Calculated properties

a regular As-As bond with added 2 F near the interface of Al2O3 on As-terminated In0.5Ga0.5As(001), 1.2 Å into the In0.5Ga0.5As from interface 1, the upper As-terminated (001) face of In0.5Ga0.5As against Al2O3 | HSE06 (remark: one site in one model; the passivant doesn't stay bonded at the defect; the defect moves or rebonds away from this site; includes a wider rearrangement of the stack; not checked against measurements) | passivation reaction energy (negative if exothermic) exchanging atoms with F2 molecules (Fermi level at mid-gap of In0.5Ga0.5As): -8.00 eV | passivation reaction energy (negative if exothermic) from 2 HF, releasing H2 (Fermi level at mid-gap of In0.5Ga0.5As): -2.19 eV